Computed values

Calculations on Cd3Cu (space group P4/mmm, #123) with HSE06 (remark: doubtful: it includes the strain energy of another functional's geometry) yield a formation energy from the elements of 0.03 eV per atom.
Calculations on YScAlN3 (space group P3m1, #156) with vdW-DF-cx (remark: doubtful: the gap is so narrow that the bands may be inverted) yield a m_h* (harmonic average over directions) of 0.426 m_e.
With r2SCAN+D3(BJ)+SOC, we obtain for TiReSSe3 (space group P3m1, #156) a magnetization M of 0.13 μ_B/atom.
Calculations on Cs2ThCl4IBr (space group Cm, #8) with PBEsol (remark: without LO-TO splitting) yield a highest Γ-point phonon frequency of 283 cm-1.
With optB88-vdW, we obtain for D022 vanadium trialuminide a N(E) within ~0.2 eV of E_F of 0.232 states/eV per atom and an average Fermi velocity of 1.961 10⁵ m/s.
Calculations on TaVWRu (space group P4mm, #99) (-4.5% uniaxial strain parallel to [110]) with PBEsol yield a lowest zone-center optical phonon frequency (negative if imaginary) of 106.7 cm-1.
Calculations on In5P2AsSb2 (space group I-4m2) with GAM yield a lowest zone-center optical phonon frequency (negative if imaginary) of 37.74 cm-1.
Calculations on KInO2 (space group P63/mmc, #194) with r2SCAN+D3(BJ)-ATM yield a lowest zone-center optical phonon frequency (negative if imaginary) of 55.47 cm-1, a mean clamped-ion dielectric constant of 3.591, a zero-frequency electronic refractive index (directional average) of 1.895 and a double refraction (n_e − n_o) of -0.161.